## ScNbSi (I4/mmm), neutral Si vacancy, 30-atom cell, from the pure elements
PET-OMAD-S (machine-learned potential) results
ΔE<sub>f</sub>: 3.38 eV

## Al<sub>2</sub>BP<sub>2</sub>As (No. 156), neutral V<sub>B</sub>, pure-element reservoirs, 54-atom supercell
MACE-MPA-0 (machine-learned potential) results
ΔE<sub>f</sub>: 0.45 eV

## Mg14NiSn (P-6m2), neutral Mg vacancy (next to 10 Mg and 2 Ni), 32-atom cell, from the pure elements
DFT-PBEsol results
ΔE<sub>f</sub>: 0.49 eV

## TaCo<sub>2</sub>B<sub>4</sub> (No. 71), neutral V<sub>Ta</sub>, pure-element reservoirs, 35-atom supercell
DFT-r2SCAN results
ΔE<sub>f</sub>: 3.51 eV

## Pb<sub>2</sub>SnS<sub>2</sub>Te (No. 156), neutral Te<sub>Pb</sub> (site 2 of 4), pure-element reservoirs, 36-atom supercell
PET-OMat-S (machine-learned potential) results
ΔE<sub>f</sub>: 1.41 eV

## CsKO (No. 12), neutral K<sub>i</sub>, pure-element reservoirs, 36-atom supercell
DFT (LDA) results
remark: doubtful: it includes the strain energy of another functional's geometry
ΔE<sub>f</sub>: 0.14 eV

## Sn<sub>3</sub>GeSi<sub>2</sub> (No. 8), neutral Ge<sub>Sn</sub> (next to 1 Ge and 3 Sn), pure-element reservoirs, 36-atom supercell
PET-OMAD-S (machine-learned potential) results
ΔE<sub>f</sub>: 0.00 eV

## Ti<sub>6</sub>TaCo<sub>5</sub> (No. 71), neutral V<sub>Co</sub> (site 1 of 3), pure-element reservoirs, 24-atom supercell
PET-OMat-S (machine-learned potential) results
ΔE<sub>f</sub>: 1.69 eV

## Ga<sub>3</sub>NPAs (No. 156), neutral V<sub>Ga</sub> (site 4 of 6), pure-element reservoirs, 36-atom supercell
r2SCAN+D3(BJ) results
ΔE<sub>f</sub>: 2.78 eV

## Mg<sub>9</sub>In<sub>2</sub>Sn (No. 123), neutral N<sub>i</sub>, pure-element reservoirs, 24-atom supercell
DFT (LDA) results
remark: doubtful
ΔE<sub>f</sub>: -1.79 eV

## Pd<sub>2</sub>SnTe<sub>3</sub>Se<sub>3</sub> (No. 8), neutral Pd<sub>Se</sub> (next to 3 Pd), pure-element reservoirs, 27-atom supercell
DFT-HSE06 results
remark: doubtful: it includes the strain energy of another functional's geometry
ΔE<sub>f</sub>: -0.71 eV

## Si<sub>5</sub>CGe<sub>4</sub> (No. 82), neutral Si<sub>Ge</sub>, pure-element reservoirs, 40-atom supercell
DFT-r2SCAN results
ΔE<sub>f</sub>: -0.04 eV